Simulation summary

| formula | space group | functional | remark | net magnetic moment [μB/atom] |
|---|---|---|---|---|
| VTi2HfO8 | P2 | DFT (LDA) | - | 0.08 |
| Ba2TiMnO6 | P4/mmm | RPBE | not the ground state | 0.31 |